DFT results

near-interface hydrogen interstitial in SiO2/Si(001) model 3, on the a-SiO2 side, 1.3 Å from interface 1, bonds to Si: 1 at charge +1, 1 at charge -1 / hybrid DFT (HSE06) (remark: one site in one model; its rebonding leaves an atom further out short of a bond; the H stays a proton, with its electrons on the stack's own atoms; this method missed its lab check) / effective correlation energy U for defect charge q = 0 -0.32 eV
(101) surface of α-cristobalite SiO2 with 4.9 Q³ silanols/nm², band of the O-H stretch of weakly hydrogen-bonded OH bonded to Si (2 modes per cell) at the reacting site before the step O-HfCl3* + HCOOH → O-HfCl2(O2CH)* + HCl (earlier: HfCl4 binds at O-H and loses Cl as HCl), simulation cell of 1.6 nm² / DFT (PBEsol) (remark: not checked against measurements) / IR intensity per cell with the field normal to the surface 140 km/mol
β-ZrF4(100) with one added ZrF4 unit, ligand transfer F* + BCl3 → Cl* + BFCl2, which hands Cl to the added Zr atom (originally bonded to 6 F), cell area 1.54 nm² / rev-vdW-DF2//r²SCAN+rVV10 (remark: r2SCAN+rVV10 missed its lab check on barriers; a more strongly bound state lies off this path) / largest cumulative energy rise from any state to a later one on the reaction and desorption pathway 0.19 eV
a-HfO2 with F coverage of 6.7 nm⁻², surface Hf atom (bonded to 4 O and 2 F, and to F of the adsorbate; 3.3 Å below the adsorbate-free surface's top heavy atom) beside intact adsorbed MoF6, 0.84 nm⁻² coverage / HSE06 ΔSCF on r²SCAN+rVV10 geometries (remark: its lab check passed, but had no case like this; one small patch, and a learned potential made the glass; the surface is metastable, as it has a lower form; its calibration, in a metal, may not carry over; a bond of the surface opens; less sure for a transition metal in a compound) / binding energy Eb of the hafnium 4f7/2 level with respect to the vacuum level of the surface without adsorbates (calibrated to one measured line) 22.74 eV
bare Ru(0001) slab, W atom (in Cl4W; bonded to 4 Cl, and to 3 Ru of the surface) of reacted WCl6 (split into Cl4W (on Ru) and 2 × Cl (on Ru)), 0.99 nm⁻² coverage / r²SCAN on r²SCAN+rVV10 geometries (remark: other products may be lower) / Bader effective charge of tungsten in the ground state 1.57 e / QTAIM charge of W in the presence of the core hole, including the hole's charge 1.14 e / ground-state μ_spin(W) 0.00 μB / local spin magnetic moment on W in the core-hole state 0.59 μB / screening electrons gained by the adsorbate with the core hole (Bader count, which overstates charge transfer) 1.24
amorphous indium gallium zinc oxide with an atomic ratio of In:Ga:Zn = 2:1:2, O atom (bonded to 1 In and 3 Zn; 3.34 Å from the defect) at an O vacancy holding two H (charge +2; as one H on metal and a hydroxyl; the missing O was bonded to 3 In and 1 Zn; nearest metals Zn at 1.9 Å, In at 2.1 Å, In at 2.2 Å, Ga at 3.7 Å and In at 3.8 Å) / LAK on r²SCAN geometries (remark: such values missed their lab check; a learned potential made the glass) / nuclear quadrupole coupling constant C_Q of ¹⁷O 2.58 MHz
amorphous In-Zn-O with In:Zn = 1:5, O atom (bonded to 3 Zn; to 4 Zn without the defect; 1.61 Å from the defect) at interstitial H (charge +1; as a hydroxyl; nearest metals Zn at 2.3 Å, Zn at 2.4 Å, Zn at 2.6 Å, Zn at 2.7 Å and Zn at 2.8 Å) / HSE06 on r²SCAN geometries (remark: such values missed their lab check; a learned potential made the glass; includes a lasting rearrangement of the glass) / nuclear quadrupole coupling constant C_Q of ¹⁷O 3.09 MHz
otherwise H-terminated Si(110), band of the Si-Si stretch of SiH2 bonded to two Si (mixed with the Si-Si stretch of SiH3 bonded to Si; one mode per cell) at the reacting site before the step Si2H5* → SiH* + SiH4(g) (at two bonded surface atoms (Si-Si2H5 and Si-H)), simulation cell of 1.3 nm² / DFT (PBEsol) (remark: less sure, as it couples to atoms that were held) / harm. freq. 449 cm⁻¹
wurtzite aluminum nitride in P6_3mc, W incorporated on the Al sublattice, charge 0, spin 3/2, about Cs symmetry, nucleus: N with 3 Al at 1.86 to 1.88 Å and 1 W at 2.18 Å, 2.18 Å from the atom with the most spin / r²SCAN on HSE06 geometries (remark: the ground state is unsure; in a test radical the isotropic part was over 25% off the all-electron value) / isotropic part of the nitrogen-14 hyperfine tensor 10.4 MHz / dipolar hyperfine coupling T of ¹⁴N (A∥ = A_iso + 2T) 0.69 MHz
α-Al2O3 in R-3c, Ca on Al's site, charge 0, spin 1/2, about C1 symmetry, nucleus: Al with 6 O at 1.85 to 1.97 Å, 2.85 Å from the atom with the most spin / hybrid DFT (HSE06) / e²qQ/h of ²⁷Al 1.14 MHz / quadrupole asymmetry parameter 0.73 / Voronoi atomic spin population ρ -0.004 electrons / s-orbital spin population in the atom's PAW sphere -0.001 electrons / integrated p spin density inside the atomic PAW sphere -0.002 electrons / d contribution to the site's PAW-sphere spin magnetisation -0.001 electrons
HZO in Pc, S incorporated on the O sublattice, O site, CN = 2 Hf + 2 Zr, ⟨d⟩ = 2.19 Å, M = 1 μB (q = +5) and 0 μB (q = +4), metastable geometry for q = +5 / DFT (r2SCAN) (remark: it has rearranged away from the named sites; one charge is never the lowest (negative U); an unsure charge correction; one charge would lose its carrier to a band; a lower structure may be missing) / configuration coordinate displacement ΔQ for the +5/+4 transition 2.06 amu^½ Å / largest single-atom relaxation between charge states +5 and +4 0.10 Å
IGZO in P2/m, N–Zn complex (N_O–Zn_Ga), with an ordered cation distribution, O site with local environment 1 Ga + 3 In, mean neighbour distance 2.15 Å, net spin moment 1 μB when the charge is +3 and 2 μB when it is +2, in a metastable geometry when it is +2 / DD-r²SCAN (remark: it has rearranged away from the named sites; an unsure charge correction) / configuration coordinate displacement ΔQ for the +3/+2 transition 4.14 amu^½ Å / largest single-atom relaxation between charge states +3 and +2 0.22 Å